isolated slab with 2 metal-atom layers built from bulk P42/nmc HfO2 in the (101) orientation, indices referred to a 3.6 × 3.6 × 5.2 Å cell, in-plane lattice parameters optimized, as-cut areas used, clean surfaces | HSE06 on r2SCAN+rVV10 geometries (remark: not checked against measurements) | ΔE_bulk of the parent phase relative to the m-phase (P21/c) 154.7 meV per cation